GGA-PBEsol gives a (010)-oriented surface of PtZrSi (Pnma, no. 62) (5.9 Å slab) a work function φ of 4.48 eV. GGA-PBEsol gives Fe substituting for V (6-fold site) in V2SbTeS (P21/m) (25% Fe) (remark: doubtful) a M_tot per cell of 1.769 Bohr magnetons and a highest spin magnetic moment among all atomic sites of 0.925 Bohr magnetons. HSE06@PBE predicts that a Ge atom occupying a Sn lattice site in ordered Sn0.25Si0.75C (R3m, no. 160) (1 in every 4 substituted) has a calculated widest gap in the density of states around EF of 1.516 eV and a calculated HOMO-LUMO energy gap ΔEHL of 1.516 eV. EAM (force field) predicts that Co2PtAl (I4/mmm) has a lowest zone-centre optic mode frequency (negative when imaginary) of 138.5 cm⁻¹. GGA-PBEsol gives ordered Hf0.5Zr0.5GeO4 (I-4m2, no. 119) an electron effective mass m* of 0.49 m₀. GGA-PBEsol predicts that Ti2CN (R-3m, no. 166) has a lattice constant a of 3.006 angstrom and a unit-cell edge length c of 29.46 angstrom. PET-OMat-S+D3(BJ) (machine-learned potential) gives Zn substituting for Cd in CdHgSSe (R3m) (1 in 7) an energy of substitution of -0.29 eV. GGA-PBEsol predicts that CsAg2Cl2I (P21/m) has a ΔHf of -0.97 eV atom⁻¹. GGA-PBEsol gives a neutral O interstitial in PtRh (R-3m, no. 166) (cell size N_atoms = 32) a maximum host-atom displacement Δr_max of 0.245 angstrom. GGA-PBEsol gives L10 ZnNi (P4/mmm, no. 123) a mean density of states in a window of roughly ±0.2 eV centred on EF of 0.312 states/eV per atom and a ⟨vF⟩ of 7.235 10⁵ m/s. GGA-PBEsol predicts that CrW4N5 (Amm2, no. 38) has a lattice constant a of 2.819 angstrom, a b-axis length of 2.822 angstrom and a unit-cell edge length c of 24.31 angstrom. PW91 gives a (10-10)-oriented surface of hexagonal ZnTe (P6_3mc, no. 186) (11.3 Å slab) an ionization potential (IP) of 5.27 eV. Measurements on ZnTe (F-43m) find an ionisation energy of 5.79 eV.